Calculated properties

Formula & Symmetry & Case & Theory & Surface energy [J m-2] \\
\hline
RuCoCu & P-3m1 & (10-10) surface, 6.7 Å film & PBEsol & 2.56 \\